[LC-ωPBE-D3(BJ)/SMD//B3LYP-D4] aqueous cleavage of the Sn-O bond of Sn(OH)3-OGa(OH)2(H2O) (a cluster model of an oxide of In, Ga, Zn or Sn, such as IGZO or ITO) by HF with H3O⁺, reactants plus 3 explicit H2O, preformed etchant complex conc. 1 M, incoming group attaches to the metal first (remark: this method missed its lab check; the metal has fewer neighbors than in many solids, so may react far more easily than its film; the metal may hold too few waters; ωB97M-V's barriers on metals are below measured ones; forms with a further bridge, which can be much lower, were left out): log10 of the Eyring rate per bond in s⁻¹ (25 °C, 1 mol/L of preassociated etchant) = 2.5
[LC-ωPBE-D3(BJ)/SMD//B3LYP-D4] water attack on SiH(GeH3)(OH)–H (molecular model of SiGe) with Si–H bond scission in the aqueous phase, 3 additional explicit water molecules, pure water, associative mechanism (remark: this method missed its lab check; the change with temperature is unreliable): log10 of the Eyring rate per bond in s⁻¹ (80 °C, in pure water) = -4.7, log10 of the Eyring rate per bond in s⁻¹ (160 °C, in pure water) = -3.0
[PBE0-D3(BJ)/SMD//B3LYP-D4] aqueous cleavage of the Si-O bond of SiH(SiH3)2-OH (a cluster model of silicon) by F⁻, 1 M etchant, 3 more waters treated explicitly, associative channel (remark: this method missed its lab check; rough, as its top isn't a saddle): log10 of the Eyring rate per bond in s⁻¹ (25 °C, 1 mol/L of etchant) = -3.0
[LC-ωPBE-D3(BJ)/SMD//B3LYP-D4] Si-N bond scission by aqueous H3PO4 in Si(OH)3-NHSiH3 (a model cluster for Si3N4), 1 M etchant, 2 more waters treated explicitly, associative channel (remark: this method missed its lab check; the change with temperature is unreliable; ωB97M-V's Si-N barriers are far below those from measured etch rates): log10 of the Eyring rate per bond in s⁻¹ (80 °C, 1 mol/L of etchant) = 5.7, log10 of the Eyring rate per bond in s⁻¹ (160 °C, 1 mol/L of etchant) = 5.2